DFT results

V2Al (space group Cmcm), +2% biaxial strain in the (010) plane by PBEsol => electronic density of states near the Fermi level (within about 0.2 eV) 0.969 states/eV per atom, energy difference ΔE with respect to the unstrained lattice 5.932 meV/atom, average in-plane normal stress (+ tensile, − compressive) 3.371 GPa